## K$_{2}$PdCu$_{2}$Cl$_{8}$ (No. 12)
r²SCANh results
largest on-site spin moment: 0.617 μB